At the rev-vdW-DF2//r²SCAN+rVV10 level, the reaction Ge-O-H* + AlMe3 → Ge-O-AlMe2* + CH4 (next cycle's ligand exchange; following O-H* + GeCl4 → O-GeCl3* + HCl and then O-GeCl3* + H2O → O-GeCl2(OH)* + HCl and then O-GeCl2(OH)* + H2O → O-GeCl(OH)2* + HCl and then O-GeCl(OH)2* + H2O → O-Ge(OH)3* + HCl; the grafted Ge is bonded to one O of the surface) on α-cristobalite SiO2(101) surface with 4.9 single silanol groups/nm² (A_cell = 1.63 nm²) (remark: r2SCAN+rVV10 missed its lab check on barriers) shows an activation energy from the adsorbed state of 0.49 eV, a saddle-point energy relative to the reactant asymptote of -0.57 eV and an E(TS) − E(adsorbed products) of 1.57 eV.

According to r²SCAN+rVV10, the etch step (*Si)2(*SiCl)GeCl + HCl(g) → (*Si)(*SiCl)GeCl2 + *SiH (HCl breaking the Ge-Si back bond) on Cl-covered Si0.5Ge0.5(100) surface (2×1, 1 Cl on each dimer atom) (at the Ge atom initially bonded to one Cl (2.16 Å) and three Si (2.40, 2.41, 2.46 Å), 2.41 Å bond cleaved, 1.22 nm² surface cell) (remark: this method missed its lab check on barriers; a lower path may exist; one random arrangement of the alloy) has an activation energy from the adsorbed state of 1.90 eV, a saddle-point energy relative to the separated-reactant asymptote of 1.73 eV, a backward barrier of 1.46 eV and an overall reaction barrier, taken as the greatest climb from any state to one after it of 1.90 eV.

According to HSE06-D3(BJ)//r²SCAN+rVV10 with a ωB97M-V cluster correction, the reaction SiH2(g) + Cl* → SiH2Cl* (insertion in a surface bond) at a surface Ge atom on (2×1) phase of Cl-covered Ge(001) (in-plane supercell area 2.56 nm²) (remark: not checked against measurements; a barrierless path may exist; a lower path may exist; other bonds change too) has an activation energy from the start of the reaction path of 1.32 eV and a reverse activation barrier Ea(rev) of 2.51 eV.

According to rev-vdW-DF2//r²SCAN+rVV10, the reaction F* + H* → HF(g) (recombinative desorption) at the two atoms of one dimer (Si-F and Si-H) on 3C-SiC(001)-2x1, H-covered except at the site (in-plane supercell area 1.52 nm²) (remark: r2SCAN+rVV10 missed its lab check on barriers; no saddle was found) has a forward activation energy of 3.98 eV.

According to HSE06-D3(BJ)//r²SCAN+rVV10, the reaction Si-N-H* + AlCl3 → Si-N-AlCl2* + HCl (next cycle's ligand exchange; following N-H* + SiCl4 → N-SiCl3* + HCl and then N-SiCl3* + NH3 → N-SiCl2(NH2)* + HCl and then N-SiCl2(NH2)* + NH3 → N-SiCl(NH2)2* + HCl and then N-SiCl(NH2)2* + NH3 → N-Si(NH2)3* + HCl; the grafted Si is bonded to one NH of the surface) on β-Si3N4(0001) with 6.0 NH2 and 6.0 NH per nm² (1.50 nm² cell) (remark: r2SCAN+rVV10 missed its lab check on barriers) has an activation energy from the adsorbed state of 0.80 eV, a saddle-point energy relative to the reactant asymptote of -1.76 eV, an E(TS) − E(adsorbed products) of 0.07 eV and an overall energy barrier including desorption (largest rise from any state to a subsequent one) of 1.11 eV.

At the r²SCAN+rVV10 level, the reaction Mg(C5H5)2(g) + H* → MgC5H5* + C5H6(g) (exchange with a surface group; the molecule's C atom bonds to the surface group's H atom, and the rest of the molecule stays on the surface) at a surface N atom on H-passivated AlN(000-1) (fractional H surface coverage 0.75, slab supercell with 1.00 nm² surface area per side) (remark: not checked against measurements; crowded by its periodic images) shows an activation energy from the adsorbed state of 1.42 eV, a ΔETS with reactants at infinite separation as reference of 0.45 eV and a reverse activation barrier measured from the adsorbed final state of 1.04 eV.

At the r²SCAN+rVV10 level, the etch step (*NH)(*O)SiF2 + HF(g) → (*NH)SiF3 + *OH (HF breaking the Si-O back bond, with a neighbouring group of the surface as the proton's relay; once the site has reacted with 1 HF) on amorphous Si2N2O with 1.7 NH2, 3.4 OH and 3.4 NH per nm² (at the Si that starts bonded to F at 1.58, F at 1.60, O at 1.62 and N at 1.68 Å, whose 1.62 Å bond breaks, 1.18 nm² cell) (remark: this method missed its lab check on barriers; a higher saddle may lie on the way; its edge-sharing tetrahedra may be unusually reactive; one patch of a glass that a learned potential made; one site of one small amorphous model; the surface is metastable, as it has a lower form) shows an activation energy from the adsorbed state of 1.07 eV, a saddle-point energy relative to the separated-reactant asymptote of 0.04 eV and a reverse energy barrier ΔE‡ relative to an intermediate of 0.85 eV.

According to ωB97M-V//r²SCAN+rVV10, the ligand transfer F* + GaCl3 → Cl* + GaFCl2, which hands Cl to a top In atom (originally bonded to 6 F) on InF3(01-12) slab (1.17 nm² slab cell) (remark: r2SCAN+rVV10 missed its lab check on barriers; a higher saddle may lie on the way) has an activation energy from the adsorbed state of 0.75 eV, a saddle-point energy relative to the separated reactants of -0.97 eV and a reverse reaction barrier with the products still adsorbed of 0.14 eV.

At the HSE06-D3(BJ)//r²SCAN+rVV10 level, the reaction C2H5* + H* → C2H6(g) (recombinative desorption) at the two atoms of one dimer (Ga-C2H5 and P-H) on otherwise clean GaP(001)-(2×4) with mixed dimers (A_cell = 2.36 nm²) (remark: r2SCAN+rVV10 missed its lab check on barriers; a higher saddle may lie on the way; the surface rearranged as it relaxed) shows an activation energy Ea of 1.61 eV and an E(TS) − E(adsorbed products) of 1.63 eV.

According to r²SCAN+rVV10, the reaction Al-O + NH3 → Al-NH2 + H-O of one molecule with one Al-O bond in Al2SiO5 with an amorphous structure (single 1.7 Å bond picked for low TS energy, attacked Al 4-fold coordinated by O, leaving O 2-fold coordinated by Al, bond angle at that O 126°) (remark: barely checked against measurements; a learned potential made the glass; other bonds change too; probably about 0.2 eV too low, to judge by coupled cluster on molecules; the search is unsure in glasses with a metal; includes the molecule's move from another atom, where it may react more easily; the attacked bond doesn't fully break) has a reaction barrier measured from the molecule's most stable state beside the bond of 0.75 eV.

According to r²SCAN+rVV10, the reaction Al-O + NH3 → Al-NH2 + H-O of one molecule with one Al-O bond in LaAlO3 with an amorphous structure (at a representative 1.81 Å Al–O bond, attacked Al coordinated by 4 O, leaving O by 2 Al and 2 La at 94°, 97° and 158° to the bond) (remark: barely checked against measurements; a learned potential made the glass; other bonds change too; probably about 0.2 eV too low, to judge by coupled cluster on molecules; the search is unsure in glasses with a metal; includes the molecule's move from another atom, where it may react more easily; the attacked bond doesn't fully break) has a reaction barrier measured from the molecule's most stable state beside the bond of 1.66 eV.

According to rev-vdW-DF2 on r²SCAN+rVV10 geometries, the reaction Zn-O + H2 → Zn-H + H-O of one molecule with one Zn-O bond in ZnSnO3 with an amorphous structure (at one representative 1.99 Å Zn–O bond, attacked Zn coordinated by 4 O, leaving O by 4 Zn at 90°, 109° and 113° to that bond) (remark: barely checked against measurements; a learned potential made the glass; other bonds change too; probably about 0.2 eV too low, to judge by coupled cluster on molecules; the search is unsure in glasses with a metal; reducing the cations instead may be far more favourable; includes the molecule's move from another atom, where it may react more easily; a higher saddle may lie on the way) has a reaction barrier measured from the molecule's most stable state beside the bond of 0.46 eV.

According to rev-vdW-DF2//r²SCAN+rVV10, the ligand transfer F* + Al(CH3)3 → CH3* + AlF(CH3)2, which hands CH3 to a top Al atom (originally bonded to 2 O and 2 F; already with 1 CH3 in place of as many F) on F-terminated α-Al2O3(0001) (10.2 F/nm²) (1.37 nm² slab cell) (remark: r2SCAN+rVV10 missed its lab check on barriers; a higher saddle may lie on the way; a lower path may exist; the saddle may be that of another motion; the starting surface has a lower form) has an activation energy from the adsorbed state of 0.87 eV and a saddle-point energy relative to the separated reactants of -0.27 eV.

According to HSE06-D3(BJ)//r²SCAN+rVV10, the etch step *HfF2 + HF(g) → *HfF2-F + H (on 1 O), where F is shared with Hf (HF splitting its H-F bond; once the site has reacted with 2 HF) on bare monoclinic HfO2(001) (1.06 nm² cell) (remark: not checked against measurements; a barrierless path may exist; a higher saddle may lie on the way; a lower path may exist; the saddle covers only a later part of the step; the saddle may be that of another motion; the surface is metastable, as it has a lower form) has an activation energy from the adsorbed state of 0.40 eV and a saddle-point energy relative to the separated reactants of -0.07 eV.

According to rev-vdW-DF2//r²SCAN+rVV10, the reaction N-Ti(C5H5)(NMe2)2* + NH3 → N-Ti(C5H5)(NH2)(NMe2)* + HNMe2 (co-reactant's ligand exchange; following N-H* + TiCp(NMe2)3 → N-Ti(C5H5)(NMe2)2* + HNMe2; the grafted Ti is bonded to one N of the surface) on TiN(111), with a full layer of NH in the places of the next N (0.93 nm² cell) (remark: r2SCAN+rVV10 missed its lab check on barriers; a higher saddle may lie on the way) has an activation energy from the adsorbed state of 1.17 eV, a ΔETS with reactants at infinite separation as reference of 0.72 eV and a reverse activation barrier measured from the adsorbed final state of 1.02 eV.

According to r²SCAN+rVV10, the etch step (*Si)2SnCl2 + Cl(g) → (*Si)SnCl3 + *Si• (Cl• breaking the Sn-Si back bond, from the Sn side; once the site has reacted with 1 Cl2; Sn in place of the reacting Si atom) on mono-Cl-terminated Si(100)-(2×1) (one Cl bonded to each dimer atom) (1.18 nm² slab cell) (remark: this method missed its lab check on barriers; a structure isn't fully relaxed; includes the strain of a crowded layer; its electronic state is in doubt; semilocal DFT tends to lower or remove radicals' barriers) has an activation energy from the adsorbed state of 0.07 eV, a barrier height for the reverse reaction of 1.42 eV and an overall activation barrier (maximum energy increase from any state to a subsequent one) of 0.07 eV.